Task: estimate the TM result for AuZn₅ intermetallic (P6̄2m) (pressure: 7.5 GPa).
Answer: electronic DOS in a window of about ±0.2 eV centered on the Fermi energy 0.151 states/eV per atom

Q: What does r2SCAN give for Ba₂BrN₂ (C2/c) (-0.8% uniaxial strain parallel to [100])?
A: The electronic DOS in a window of about ±0.2 eV centered on the Fermi energy is 0.453 states/eV per atom, the E_strain is 0.221 meV atom⁻¹ and the axial stress under uniaxial loading (tensile positive) is -0.365 GPa.